Formula & Symmetry & System & Theory & Remark & Result \\
\hline
Sc4Co3RuC8 & I-42m & - & DFT (r2SCAN) & - & mean atomic volume 10.4 Å³ per atom \\
orthorhombic calcium yttrium selenide (CaY2Se4) & Imma, #74 & (110) slab, t_film = 11.6 Å & DFT-LDA & - & electron affinity χ 4.02 eV \\
(100) orthorhombic ordered GaAs0.5Sb0.5 surface & Pmn21, #31 & t_film = 10.4 Å & DFT (r2SCAN) & - & VBM depth below vacuum 4.94 eV \\
monoclinic indium gallium aluminum nitride (InGa4Al3N8) & Cm, #8 & neutral missing N atom (site 2 of 8), 32-atom supercell & r2SCANh & doubtful: the run may have ended in a false, metastable or unconverged electronic or spin state & calculated widest DOS gap near the Fermi level EF 2.334 eV; calculated energy gap between occupied and unoccupied states 0.000 eV; total magnetization of the cell 0.500 Bohr magnetons; largest local magnetic moment (spin contribution) 0.067 Bohr magnetons \\
Ru2Co2NiAl5 & R-3m & (11-20) surface, 4.1 Å film & DFT (PBEsol) & - & magnetization M 0.23 μB per atom \\
stannite-type Cu2CdGeTe4 & - & Re substituting for Cd, 1/4 substitution & DFT (PBEsol) & - & substitutional energy 3.27 eV \\
RuPdAs & F-43m & - & hybrid DFT (HSE06) & - & near-Fermi-level density of states (DOS, window half-width ≈ 0.4 eV) 0.352 states/eV per atom \\
tetragonal intermetallic Ti4Zn & I4/mmm, #139 & - & OFR2 & - & near-Fermi-level density of states (DOS, window half-width ≈ 0.4 eV) 1.212 states/eV per atom \\